LiMg14Hf (space group Amm2)
functional: DFT-PBEsol
density ρ: 2.473 g cm⁻³
avg. NN distance r_NN: 3.084 Å
unit cell dimension a: 10.08 Å
cell parameter along the b axis: 6.395 Å
c-axis lattice parameter: 10.95 Å
⟨d_NN⟩ (Hf site, 12-fold coordination): 3.124 Å